According to SevenNet-l3i5 (machine-learned potential), TaSbO5 [P1] (ordering with P1 symmetry, 67% of pairs unlike) (remark: doubtful) has a configurational energy (Pm ordering taken as zero) of -14.70 meV/atom.

According to PET-MAD-S 1.6 (machine-learned potential), ordered CdS0.5Se0.5 [Pmc2_1] (ordering with Pmc21 symmetry, 67% of pairs unlike) has a configurational energy (Pm ordering taken as zero) of -1.397 meV/atom.

According to r2SCAN meta-GGA, GaAlN2 [Cm] (remark: doubtful: it includes the strain energy of another functional's geometry) has a configurational energy (Pm ordering taken as zero) of -3.952 meV/atom.

According to DFT (PBEsol), ordered Sc0.25In0.25Al0.5N [P1] (ordering with P1 symmetry, 56% of pairs unlike) (remark: doubtful: it includes the strain energy of another functional's geometry) has a configurational energy (Pm ordering taken as zero) of -9.088 meV/atom.